Computed values

- ZrNbAu in P4/nmm: r²SCAN wavelength of the dip in reflectivity 600 nm, reflectance at the dip 50 %